Compound	Symmetry	System	Method	Result
ordered Ge0.2Si0.8	C2/m, #12	Mg_Si center (site 2 of 4), 1 of 24 replaced	DFT (PBE)	computed energy gap between occupied and unoccupied states 0.000 eV
anti-rutile dititanium nitride	-	(1 0 0) surface plane, 9.9 Å thick film	DFT (PBE)	average nearest-neighbor distance 2.054 angstrom; slab thickness between the outermost nuclei 8.881 angstrom; shortest interatomic distance 1.977 angstrom